Calculated properties

Task: estimate the r2SCAN-D4//rev-vdW-DF2 result for solid W(C8H10O2)(CO)3 (C8H10O2 has SMILES COc1cccc(OC)c1) (molecular crystal, orthorhombic Pnma, primitive cell with 8 formula units, hypothetical packing borrowed from the Cr analogue) (remark: the same calculation in rev-vdW-DF2 missed its lab check on differences between like compounds).
Answer: electronic sublimation energy (no vibrational corrections) 128.4 kJ mol⁻¹, ΔH_sub(298 K) estimated as ΔE_static − 2RT 123.5 kJ mol⁻¹ and ΔE_disp (D4 part of the static sublimation energy) 60.1 kJ mol⁻¹

Task: estimate the LAK on r2SCAN geometries result for bulk GaAs (F-43m) in which 3.12% of the arsenic sites are occupied by phosphorus (impurity density 6.9×10²⁰ cm⁻³) (periodic neutral impurities, r2SCAN lattice of the undoped host, spin-orbit coupling neglected) (remark: not checked against measurements).
Answer: conduction electron group velocity as a fraction of the undoped band's at the filling level for one electron per dopant atom, corrected for folding by the dopant superlattice 0.99, spectral weight of the unfolded conduction band at the level corresponding to one electron per dopant 100 %, P contribution to the conduction band at the energy reached by filling it with one electron per dopant 1.6 % and replaced-atom character of the undoped conduction band at the energy corresponding to a filling of one electron per dopant 1.2 %

Task: estimate the r2SCAN meta-GGA result for Cu on Ga's site next to Se on As's site in zinc-blende GaAs [F-43m] (in its lowest form at each charge).
Answer: lowest principal value of the force dipole tensor at defect charge q = -1, Fermi level at the top of the valence band (positive when it dilates the crystal) -2.1 eV, P2 (principal elastic dipole components ordered P1 ≤ P2 ≤ P3, positive = expansive), q = -1, EF = E_VBM -1.5 eV and largest eigenvalue of the defect force-dipole tensor at charge -1, with the Fermi level at the valence band edge (positive when the defect expands the lattice) -1.5 eV

Q: What does DD-RSH-CAM give for Se-site Te (Te_Se) in cristobalite-like germanium(IV) selenide [I-42d]?
A: The maximum stable charge state, q_max is 1 e and the q_min (lowest stable charge state) is -2 e.

Task: estimate the PBEsol ΔSCF on r2SCAN geometries result for C-site Be (Be_C) in 4H-carborundum (4H polytype, charge -2, on the C site with 4 Si at 1.89 Å, atom: C with 4 Si at 1.84 to 1.91 Å, 3.1 Å from the defect) (remark: such values missed their lab check; metastable, as the same atoms form a lower defect).
Answer: ΔEB(C 1s) relative to the same site in the perfect lattice -0.95 eV and C 1s core-level binding energy shift relative to the average over C sites in the perfect crystal -0.92 eV

Q: What does r2SCAN ΔSCF on r2SCAN+rVV10 geometries give for a C atom (in C4H10Al; bonded to 3 H and C; one of 2 alike) of reacted AlEt3 (split into C4H10AlCl (with Cl from the slab, with no bond to the surface) and C2H5 (on Si)) on dimerized (100) surface of Si0.5Ge0.5 with (2×1) periodicity and one chlorine atom adsorbed on each dimer atom (adsorbed at an areal density of 0.82/nm²) (remark: not checked against measurements; one random arrangement of the alloy; other products may be lower)?
A: The ΔEB(C 1s) relative to C bound to 3 H and C in the free Al(C2H5)3 molecule is -1.19 eV, the initial-state term of the C 1s core-level shift versus C with 3 H and C neighbours in AlEt3 vapour is 0.03 eV and the screening contribution to the C 1s CLS with respect to C bonded to 3 H and C in AlEt3(g) is -1.22 eV.

Q: What does HSE06 on r2SCAN geometries give for an O atom (bonded to 2 In and 1 Ga; 3.57 Å from the defect) at an O vacancy (charge +2; the missing O was bonded to 2 In, 1 Ga and 1 Zn; nearest metals Zn at 2.2 Å, Ga at 2.3 Å, In at 2.5 Å, In at 2.5 Å and Ga at 3.2 Å) in amorphous In-Ga-Zn oxide (In:Ga:Zn = 4:1:1) (remark: such values missed their lab check; a learned potential made the glass; includes a lasting rearrangement of the glass)?
A: The ¹⁷O C_Q is 5.56 MHz.

Q: What does r2SCAN meta-GGA give for an O atom (neighbours In at 2.15 Å (which has 6 O), In at 2.16 Å (5 O), In at 2.19 Å (5 O), In at 2.33 Å (4 O); 2.47 Å from the defect) at an O vacancy holding two H (charge 0; as two H on metals; the missing O was bonded to 4 In; nearest metals In at 2.0 Å, In at 2.2 Å, In at 2.3 Å, In at 2.4 Å and In at 3.3 Å) in amorphous In2O3 (remark: not checked against measurements; a learned potential made the glass; with the core hole its sign may differ)?
A: The initial-state O 1s core-level binding energy shift relative to the O average in the defect-free film is 0.07 eV and the defect-induced initial-state shift in the O 1s binding energy of the same atom is -0.56 eV.

Q: What does r2SCAN meta-GGA give for chlorine interstitial (Cl_i) in a-In-Ga-Zn-O with In:Ga:Zn = 2:1:2 (at a site where it relaxes in charge state -1 to a chloride ion with one Cl–Zn bond of 2.36 Å and two Cl–In bonds of 2.58 and 2.83 Å, Fermi level at the CBM, relative to ½Cl2) (remark: a learned potential made the glass; not checked against measurements; one site in one model; includes a lasting rearrangement of the glass)?
A: The charged-state formation energy (q = -1) is -1.35 eV.

Task: estimate the r2SCAN ΔSCF on r2SCAN+rVV10 geometries result for a C atom (in a molecule with no bond to the surface; bonded to 3 H and C; one of 6 alike) of intact adsorbed Mo(NtBu)2(NMe2)2 on β-Si3N4(0001) surface with 6.0 NH2 and 6.0 NH groups per nm² (adsorbed at an areal density of 0.67/nm²) (remark: not checked against measurements).
Answer: core-level C 1s binding-energy shift (relative to C bonded to 3 H and C in gaseous Mo(NtBu)2(NMe2)2) -0.43 eV, initial-state part of the C 1s shift (relative to C bonded to 3 H and C in gaseous Mo(NtBu)2(NMe2)2) 0.18 eV and final-state (screening) part of the C 1s shift (relative to C bonded to 3 H and C in gaseous Mo(NtBu)2(NMe2)2) -0.61 eV

Q: What does DFT (PBEsol) give for the band of the antisymmetric Hf-Cl stretch of Cl bonded to Hf (one mode per cell) at the reacting site before the step O-HfCl3* + iPrOH → O-HfCl2(OiPr)* + HCl (earlier: HfCl4 binds at O-H and loses Cl as HCl) on α-cristobalite SiO2(101) with 4.9 single silanols per nm² (1.6 nm² cell) (remark: not checked against measurements; less sure, as it couples to atoms that were held; rough, from few k-points)?
A: The integrated IR absorption intensity per cell, summed over both in-plane polarisations is 140 km/mol.

Task: estimate the RPBE-D3//r2SCAN+rVV10 result for SiMe2(NMe2)2 adsorbed on fluorinated bixbyite Y2O3(111), with 3.1 bridging F per nm² (coverage 0.52 per nm², intact) (remark: not checked against measurements).
Answer: adsorption energy (negative if bound) -1.19 eV

Task: estimate the transition-state theory on rev-vdW-DF2//r2SCAN+rVV10 result for the etch step (*Ge)GeH3 + HCl(g) → *GeH + GeH3Cl(g) (HCl breaking the last Ge-Ge back bond) on Ge(111), with one H on each top Ge atom (1.25 nm² cell) (remark: r2SCAN+rVV10 missed its lab check on barriers).
Answer: log10(r/s⁻¹) for barrier crossing per vacant site from the gas at 1 Torr and 25 °C -19.7, log10(r/s⁻¹) for barrier crossing per vacant site from the gas at 1 Torr and 250 °C -10.3, log10(r/s⁻¹) for barrier crossing per vacant site from the gas at 1 Torr and 600 °C -5.1 and log₁₀[k(25 °C)/s⁻¹] for reaction from the adsorbed complex -13.8

Q: What does LC-ωPBE-D3(BJ)/SMD//B3LYP-D4 give for the H3PO4-assisted Si-O hydrolysis step in aqueous etching of SiO2 (modeled by the SiF3-OSi(OSiH3)3 cluster) (1 M etchant, 3 more waters treated explicitly, associative channel) (remark: this method missed its lab check; in ωB97M-V/SMD it lies below a neighboring minimum, so is no barrier from that side)?
A: The Gibbs energy ΔG of transition state 3 (involving 2 hydrogen transfers) at 25 °C referenced to the reactants at infinite separation is 17.6 kJ mol⁻¹.

Q: What does DFT (PBEsol) give for perovskite SrZrO3 with 1 La for Sr and 1 N for O in 8 formula units (lowest arrangement found, stress-free, space group Pm) (remark: not checked against measurements)?
A: The wavenumber of the lowest-lying optic mode at the Brillouin-zone centre (40-atom cell, no LO–TO splitting) is 62 cm^-1 and the highest zone-centre optical phonon frequency in the 40-atom cell without LO-TO splitting is 794 cm^-1.

Q: What does LAK on r2SCAN geometries give for an O atom (bonded to 3 Ga; 3.12 Å from the defect) at interstitial H (charge -1; as a hydroxyl; nearest metals Ga at 2.4 Å, Ga at 2.5 Å, Zn at 2.8 Å, Ga at 2.9 Å and Ga at 3.0 Å) in Ga-Zn-O in the amorphous phase (Ga:Zn at. ratio 5:1) (remark: such values missed their lab check; a learned potential made the glass; metals trap two of the electrons; includes a lasting rearrangement of the glass)?
A: The ¹⁷O C_Q is 5.76 MHz.

Task: estimate the harmonic transition-state theory on optB88-vdW//rev-vdW-DF2 result for the reaction cyclo[CCCCHCH]* → CCHCHCC* on Al-terminated D023-ZrAl3(110) (remark: the same calculation in rev-vdW-DF2 missed its lab check on barriers).
Answer: log10 k_fwd (s⁻¹) at 200 °C 4.4, log10 k_fwd (s⁻¹) at 300 °C 5.9, log10 k_fwd (s⁻¹) at 400 °C 7.0 and log10(k_rev/s⁻¹) at 300 °C 6.6

Task: estimate the r2SCAN+rVV10 result for cubic zinc-blende Al0.75Sc0.25N with 4.17% of the cations substituted by Ca and 4.17% by Hf (fully relaxed, single Al32Sc12Hf2Ca2N48 SQS) (remark: not checked against measurements).
Answer: lattice parameter a 4.548 angstrom

Q: What does LAK on r2SCAN geometries give for a Zn atom (bonded to 3 O and 1 H; to 4 O without the defect; 1.86 Å from the defect) at an O vacancy holding two H (charge +2; as one H on metal and a hydroxyl; the missing O was bonded to 1 Ga and 3 Zn; nearest metals Ga at 1.8 Å, Zn at 1.9 Å, Zn at 2.5 Å, Ga at 3.2 Å and Zn at 3.2 Å) in Ga-Zn-O in the amorphous phase (Ga:Zn at. ratio 1:5) (remark: such values missed their lab check; a learned potential made the glass)?
A: The C_Q(⁶⁷Zn) is -35.6 MHz.

Q: What does PBEsol on HSE06 geometries give for an O vacancy (charge -2; 5.9 Å into the orthorhombic Hf0.5Zr0.5O2 from the interface; nearest its centre are Zr at 1.8 Å, Zr at 2.0 Å and Hf at 2.1 Å) in a stack of orthorhombic Hf0.5Zr0.5O2(100) on amorphous SiO2 (remark: atoms' shifts narrowly missed their lab check; one small model of the interface; the alloy is an ordered stand-in)?
A: The defect-induced initial-state O 1s core-level shift for one atom 3.2 Å from the defect center is -0.31 eV, the defect-induced initial-state Hf 4f core-level shift for one atom 3.3 Å from the defect center is -0.64 eV, the defect-induced initial-state O 1s core-level shift for one atom 3.4 Å from the defect center is -0.32 eV and the defect-induced initial-state Zr 3d core-level shift for one atom 3.5 Å from the defect center is -0.35 eV.

Task: estimate the rev-vdW-DF2 result for the reaction Ir(MeCp)(cod)* → Ir(cod)* + (MeCp)* on Ir(111) precovered with 7.4 O per nm² (1.61 nm² cell, cod: 1,5-cyclooctadiene) (remark: DFT didn't follow the whole path).
Answer: transition-state Ir–C bond length for the bond being broken 2.17 angstrom, TS imaginary mode frequency with a frozen slab (absolute value) 45 cm^-1, net Bader charge of the adsorbate at the transition state 0.70 e and E_ZPE(TS) − E_ZPE(IS) -0.04 eV

Task: estimate the PBEsol on HSE06 geometries result for a Hf–Cl defect pair (Hf_Al–Cl_O) in alpha-aluminum(III) oxide (charge +1, spin 1/2, about C1 symmetry, nucleus: Cl with 3 Al at 2.13 to 2.27 Å and 1 Hf at 2.37 Å, part of the defect, 2.37 Å from the atom with the most spin) (remark: the isotropic part lacks core polarization; in a test radical the isotropic part was over 25% off the all-electron value).
Answer: isotropic hyperfine parameter A_iso of chlorine-35 2.58 MHz and ³⁵Cl dipolar hyperfine constant T (A∥ = a_iso + 2T) 1.27 MHz

Q: What does ωB97X-D3(BJ) give for the TS of the protolysis RhF6(g) + CH3CH(CH3)OH(g) → Rh(CH3CH(CH3)O)F5(g) + HF(g) (reaction path with 2S+1 = 2) (remark: spin-contaminated)?
A: The modulus of the imaginary frequency ω‡ is 162 cm^-1, the net Hirshfeld charge on the first reactant moiety is -0.45 e and the net spin population (α − β) on the first reactant moiety is -0.05.

Task: estimate the G0W0@ωB97X-D3(BJ)//ωB97X-D3(BJ) result for gaseous BCl2(iPr-amd) (name: dichloro(N,N'-diisopropylacetamidinato)borane) (remark: not checked against measurements).
Answer: binding energy of occupied level 26, counted from the highest, with levels of like energy grouped 25.6 eV, binding energy of occupied level 27, counted from the highest, with levels of like energy grouped 27.5 eV and binding energy of occupied level 28, counted from the highest, with levels of like energy grouped 30.8 eV